First-principles data

Compound  Space group  Case  Method  Remark  net magnetization [μB per atom]
CrPdP (chromium palladium phosphide)  P-62m, hexagonal  (10-10)-oriented surface, 21.9 Å slab  DFT (r2SCAN)  -  1.08
MnFeB3 (manganese iron boride)  Cmcm, orthorhombic  (001)-oriented surface, 10.3 Å slab  DFT (PBEsol)  -  0.62
UCuSb2 (uranium copper antimonide)  P4/nmm, tetragonal  (101)-oriented surface, 3.9 Å slab  DFT (LDA)  -  0.66
MnFeSi  P-62m  (10-10) surface, 5.5 Å film  hybrid DFT (HSE06)  -  1.95
TmAgSe2  P212121  (001) surface, 6.8 Å film  DFT (PBEsol)  -  0.48
V2MoGe6  C222  (001) surface, 19.7 Å film  hybrid DFT (HSE06)  -  0.41
VW3O8  Immm  -  DFT (r2SCAN)  -  0.07
Y2RuCo intermetallic  Fm-3m, cubic  (110)-oriented surface, 9.4 Å slab  HSE12s  -  0.47
Cr2TaNbC4  R-3m  (11-20) surface, 4.6 Å film  DFT (r2SCAN)  -  0.40
Sc8CoAu5Cu2 intermetallic  I4/mmm, tetragonal  -  N12  -  0.01
YFe4As2  P42/mnm  -  PBEsol+SOC  -  0.34
Fe7Ni intermetallic  P4/mmm, tetragonal  -  WC  -  2.12
Ca2RhF8 (calcium rhodium fluoride)  C2/m, monoclinic  (001)-oriented surface, 12.7 Å slab  BEEF-vdW  -  0.09
Fe3Ni4 intermetallic  Immm, orthorhombic  (110)-oriented surface, 10.1 Å slab  DFT (r2SCAN)  -  1.69
MoFe2Pt3 intermetallic  P4/mmm, tetragonal  -  TM  -  1.14
RuNi8 intermetallic  I4/mmm, tetragonal  (101)-oriented surface, 12.7 Å slab  hybrid DFT (HSE06)  -  1.01
BiMnSe3 (bismuth manganese selenide)  P21/m, monoclinic  -  hybrid DFT (HSE06)  -  0.76
Ta2Rh2In intermetallic  -  (001) surface slab, ≈8-Å-thick layer with the outermost Ta substituted by V, indices in the ordered crystal's lattice basis  DFT (PBEsol)  -  0.89
WCo8 intermetallic  I4/mmm, tetragonal  (001)-oriented surface, 7.0 Å slab  HSEsol  -  1.46
Ti5Fe4Rh intermetallic  P4/mmm, tetragonal  (110)-oriented surface, 8.3 Å slab  DFT (PBEsol)  -  0.03
FeIr2Rh  I4/mmm  (100) surface, 3.8 Å film  TM  -  0.93
RuCoNiAl intermetallic  -  (100) surface slab, thickness of about 7 Å, with substitution of the outermost Al by Pt  DFT (r2SCAN)  -  1.01
FeCoNi3 intermetallic  Cmcm, orthorhombic  (001)-oriented surface, 3.5 Å slab  DFT (PBEsol)  -  1.37
CdI2-type CoBr2  -  isolated sheet, N = 2 layers  vdW-DF-cx+U+SOC  -  1.00
ScCrO3 (scandium chromium oxide)  Pnma, orthorhombic  (001)-oriented surface, 5.0 Å slab  DFT (PBEsol)  not the ground state  0.60
O3-type NaCoO2  -  (11-20)-oriented surface, 5.8 Å slab  DFT (PBEsol)  -  0.25
Ir4Al  -  (100) film, about 9 Å thick ({310} on the underlying cubic axes), with Co for the outermost Ir  PBEsol+SOC  -  0.28
NbCo3 intermetallic  -  (0001) surface slab, thickness of about 14 Å, with substitution of the outermost Co by Cu  hybrid DFT (HSE06)  -  0.27
Rb2MnHgCl6 (rubidium manganese mercury chloride)  R-3, rhombohedral  (10-10)-oriented surface, 8.4 Å slab  DFT (r2SCAN)  not the ground state  0.50
Hf3MoRu2 intermetallic  -  (110) surface slab, thickness of about 11 Å, with substitution of the outermost Ru by Fe  hybrid DFT (HSE06)  doubtful  0.45
CrSCl  Pmmn  -  vdW-DF  -  1.00
HoNiGe2 (holmium nickel germanide)  Cmcm, orthorhombic  -  HSEsol  -  1.02